At the mBEEF level, the ordered Cd₀.₆Hg₀.₄S₀.₄Te₀.₆ (11-20) surface in R3m, no. 160 (t_film = 8.8 Å) (remark: doubtful: it includes the strain energy of another functional's geometry) shows a surface energy σ of 0.14 J m-2.
At the DFT-LDA level, the (10-10) surface of Zn6S5Se in P31m (5.7 Å film) (remark: doubtful: it includes the strain energy of another functional's geometry) shows a surface energy σ of 0.60 J m-2.
According to HISS, the Ag₂W₅ (110) surface in C2/m, no. 12 (t_film = 8.7 Å) (remark: doubtful: it includes the strain energy of another functional's geometry) has a surface energy σ of 3.12 J m-2.
At the HSE06 hybrid DFT level, the Hf₄Rh₃Ru (100) surface in I4/mmm, no. 139 (t_film = 9.0 Å) (remark: doubtful: it includes the strain energy of another functional's geometry) shows a surface energy σ of 1.66 J m-2.